ordered Al2Se1.5S1.5 [Cm], +1% uniaxial strain along [001] / r2SCAN+D3(BJ) / longest center-to-vertex distance in the S coordination polyhedron 2.373 Å / average lateral strain -0.243 %